DFT results

We ran r2SCAN+rVV10 on the BaAg5(0001)/hexagonal CdS(11-20) interface and found that its minimum distance across the interface d_min is 2.64 Å and its interface dipole Δ is -2.27 eV.
When the Pt(111)/YN(100) interface is calculated with r2SCAN+rVV10, the minimum distance across the interface d_min is 2.17 Å and the interface dipole Δ is 2.78 eV.
When the Ta2GaC(0001)/SiGe(110) interface is calculated with r2SCAN+rVV10, the minimum distance across the interface d_min is 2.56 Å and the interface dipole Δ is 0.262 eV.
We ran r2SCAN+rVV10 on Fm-3m Au(111) on F-43m NbRuSb(110) and found that its minimum distance across the interface d_min is 2.66 Å and its interface dipole Δ is 1.16 eV.
When the CuS(0001)/Zn2V2O7(021) interface is calculated with r2SCAN+rVV10, the minimum distance across the interface d_min is 1.94 Å.
We ran r2SCAN+rVV10 on the NiSi(001)/Ba3P4(010) interface, fit 2 and found that its minimum distance across the interface d_min is 2.29 Å and its interface dipole Δ is 1.91 eV.
When the Co2Si(001)/orthorhombic BiVO4(010) interface is calculated with r2SCAN+rVV10, the minimum distance across the interface d_min is 1.72 Å and the interface dipole Δ is -0.701 eV.
When the YTaO4(11-1)/SiC2N4(100) interface is calculated with r2SCAN+rVV10, the minimum distance across the interface d_min is 1.63 Å and the interface dipole Δ is -1.39 eV.
When the WTe2(001)/rhombohedral InSe(0001) interface is calculated with r2SCAN+rVV10, the minimum distance across the interface d_min is 3.79 Å and the interface dipole Δ is -0.107 eV.
When the tetragonal MoO2(101)/cubic HfO2(110) interface, fit 2 is calculated with r2SCAN+rVV10, the minimum distance across the interface d_min is 1.84 Å and the interface dipole Δ is 0.689 eV.
When the NdTe(100)/CuInTe2(110) interface, fit 2 is calculated with r2SCAN+rVV10, the minimum distance across the interface d_min is 2.69 Å and the interface dipole Δ is -1.22 eV.
We ran r2SCAN+rVV10 on the NbSe2(0001)/MgTiO3(0001) interface and found that its minimum distance across the interface d_min is 2.74 Å and its interface dipole Δ is -0.277 eV.
We ran r2SCAN+rVV10 on the AuSn4(110)/Zr3GeO8(101) interface and found that its minimum distance across the interface d_min is 2.23 Å and its interface dipole Δ is 0.918 eV.
We ran r2SCAN+rVV10 on the ScPt3(111)/GeSb2Te4(0001) interface and found that its minimum distance across the interface d_min is 2.59 Å and its interface dipole Δ is 0.540 eV.
We ran r2SCAN+rVV10 on P21/c MoO2(10-1) on I4/mmm Bi2O2Te(112) and found that its minimum distance across the interface d_min is 2.20 Å and its interface dipole Δ is 0.920 eV.
When the Mo(110)/CdAs2(110) interface is calculated with r2SCAN+rVV10, the minimum distance across the interface d_min is 2.48 Å and the interface dipole Δ is 0.830 eV.
When Im-3m Nb(110) on F-43m BeS(110) is calculated with r2SCAN+rVV10, the minimum distance across the interface d_min is 2.40 Å and the interface dipole Δ is 0.458 eV.
We ran r2SCAN+rVV10 on the Zr(0001)/RbN3(112) interface and found that its minimum distance across the interface d_min is 2.01 Å and its interface dipole Δ is 2.61 eV.
When I4/mmm NbGa3(101) on I-42d CuAlS2(101) is calculated with r2SCAN+rVV10, the minimum distance across the interface d_min is 2.36 Å and the interface dipole Δ is -0.388 eV.
We ran r2SCAN+rVV10 on the CaGe2O5(10-1)/trigonal SiO2(10-10) interface and found that its minimum distance across the interface d_min is 1.56 Å.
We ran r2SCAN+rVV10 on the Ti2InN(10-10)/BaS(100) interface and found that its minimum distance across the interface d_min is 2.66 Å and its interface dipole Δ is 1.04 eV.
We ran r2SCAN+rVV10 on the SrTl(110)/CaZn2P2(10-11) interface and found that its minimum distance across the interface d_min is 2.70 Å and its interface dipole Δ is -0.122 eV.
When the Yb(110)/cubic ZnS(110) interface is calculated with r2SCAN+rVV10, the minimum distance across the interface d_min is 2.69 Å and the interface dipole Δ is -1.51 eV.
When the Cu(110)/CaSO4(001) interface, fit 3 is calculated with r2SCAN+rVV10, the minimum distance across the interface d_min is 2.06 Å and the interface dipole Δ is 0.654 eV.